{"formula": "Sr2PtCd3Ga4", "sg": "P-4m2", "xc": "PBEsol", "density of states within about 0.4 eV of the Fermi level [states/eV per atom]": 0.439}